{"compound": "TiGe2(001)/trigonal SiO2(01-11) stack", "method": "r2SCAN+rVV10", "remark": "this method failed a lab check: work of separation", "ideal work of separation [J m-2]": 1.18}
{"compound": "Ca2ZnN2(001)/Ge(100) stack", "method": "r2SCAN+rVV10", "ideal work of separation [J m-2]": 0.843, "d_min (film–substrate) [Å]": 1.85, "interface dipole potential step ΔV [eV]": -2.52}
{"compound": "NiGe(101)/AlAs(110) stack", "method": "r2SCAN+rVV10", "remark": "this method failed a lab check: work of separation", "ideal work of separation [J m-2]": 1.52}
{"compound": "MoSi2(001)/Ca3SiO(001) stack", "method": "r2SCAN+rVV10", "remark": "this method failed a lab check: work of separation", "ideal work of separation [J m-2]": 1.39}
{"compound": "Sr3P2O8(01-12)/CuGaS2(110) stack", "method": "r2SCAN+rVV10", "ideal work of separation [J m-2]": 0.924, "d_min (film–substrate) [Å]": 1.93, "interface dipole potential step ΔV [eV]": -2.08}
{"compound": "Cu3PSe4(010)/BaSnF6(11-20) stack", "method": "r2SCAN+rVV10", "ideal work of separation [J m-2]": 0.222, "d_min (film–substrate) [Å]": 2.75, "interface dipole potential step ΔV [eV]": -0.181}
{"compound": "MgO2H2(0001)/PbS(111) stack", "method": "r2SCAN+rVV10", "ideal work of separation [J m-2]": 0.208, "d_min (film–substrate) [Å]": 2.73, "interface dipole potential step ΔV [eV]": -0.836}
{"compound": "PtSe2(0001)/Cu3PSe4(010) stack", "method": "r2SCAN+rVV10", "remark": "this method failed a lab check: work of separation", "ideal work of separation [J m-2]": 0.451}
{"compound": "NaYS2(10-14)/BaAgSb(0001) stack, lattice match 2", "method": "r2SCAN+rVV10", "ideal work of separation [J m-2]": 0.500, "d_min (film–substrate) [Å]": 3.03, "interface dipole potential step ΔV [eV]": 1.50}
{"compound": "CeO2(111)/BaMg2P2(0001) stack", "method": "r2SCAN+rVV10", "ideal work of separation [J m-2]": 0.842, "d_min (film–substrate) [Å]": 2.04, "interface dipole potential step ΔV [eV]": 0.470}
{"compound": "Cu3Al(100)/As(0001) stack, lattice match 2", "method": "r2SCAN+rVV10", "ideal work of separation [J m-2]": 0.927, "d_min (film–substrate) [Å]": 2.35, "work function of Cu3Al minus that of As [eV]": 0.508}
{"compound": "Sr3Ti2O7(001)/SnO2(100) stack", "method": "r2SCAN+rVV10", "ideal work of separation [J m-2]": 0.560, "d_min (film–substrate) [Å]": 2.65, "interface dipole potential step ΔV [eV]": -1.92}
{"compound": "RbHoS2(11-20)/SrTiO3(100) stack", "method": "r2SCAN+rVV10", "ideal work of separation [J m-2]": 0.975, "d_min (film–substrate) [Å]": 2.23, "interface dipole potential step ΔV [eV]": -0.337}
{"compound": "Au(111) on MoC(10−11) (tungsten carbide structure)", "method": "r2SCAN+rVV10", "ideal work of separation [J m-2]": 2.96, "min(W_sep, 2γ_metal) [J m-2]": 2.45, "equilibrium contact angle [degrees]": 0, "film–substrate separation [Å]": 2.22}
{"compound": "P63/mmc YSF(10-10) on P4mm BaTiO3(110)", "method": "r2SCAN+rVV10", "ideal work of separation [J m-2]": 1.28, "d_min (film–substrate) [Å]": 1.97, "interface dipole potential step ΔV [eV]": 1.77}
{"compound": "Ca2AsI(0001)/Bi2Te3(0001) stack", "method": "r2SCAN+rVV10", "ideal work of separation [J m-2]": 0.158, "d_min (film–substrate) [Å]": 3.96, "interface dipole potential step ΔV [eV]": -0.175}